Simulation summary

PBEsol + Landauer transport run on Ta at the Σ9 (221)[1-10] symmetric tilt grain boundary in fcc Rh, substituting for Rh, 2.31 solute atoms per nm² (remark: the same calculation in r2SCAN missed its lab check on pure metals' clean boundaries; may not be converged) finished: change in specific resistance relative to the clean grain boundary = 0.109 fΩ m², resistance–area product (RA) = 0.516 fΩ m², mean electron reflectivity = 53.7 %, Landauer conductance per unit area = 1.039 ×10¹⁵ S/m²
PBEsol + Landauer transport run on Mn impurity at the fcc Ir Σ9 (114)[1-10] symmetric tilt GB, substituting for Ir, 0.8 solute atoms per nm² (remark: the same calculation in r2SCAN missed its lab check on pure metals' clean boundaries; a lower structure may exist; what a magnetic solute adds depends strongly on the functional; may not be converged) finished: change in specific resistance relative to the clean grain boundary = 0.027 fΩ m², resistance–area product (RA) = 0.570 fΩ m², mean electron reflectivity = 54.0 %, Landauer conductance per unit area = 0.9472 ×10¹⁵ S/m²
PBEsol + Landauer transport run on W at the Σ7 (321) symmetric tilt boundary with a [-111] tilt axis in fcc copper, substituting for Cu, 4.18 solute atoms per nm² (remark: the same calculation in r2SCAN missed its lab check on pure metals' clean boundaries; may not be converged) finished: change in specific resistance relative to the clean grain boundary = 0.764 fΩ m², resistance–area product (RA) = 0.920 fΩ m², mean electron reflectivity = 51.3 %, Landauer conductance per unit area = 0.5580 ×10¹⁵ S/m²
LAK + Landauer transport run on bcc W Σ3 (111)[1-10] symmetric tilt GB with Ti at the boundary, substituting for W, 2.87 solute atoms per nm² (remark: the same calculation in r2SCAN missed its lab check on pure metals' clean boundaries; the solute hardly binds there; the solute's site lies off the boundary plane; the functionals differ widely on the added resistance; may not be converged) finished: change in specific resistance relative to the clean grain boundary = 0 fΩ m², resistance–area product (RA) = 1.68 fΩ m², mean electron reflectivity = 55.3 %, Landauer conductance per unit area = 0.3293 ×10¹⁵ S/m²